SrLaTaO5 (space group C2) | r²SCAN+rVV10 | ΔE_f -3.51 eV per atom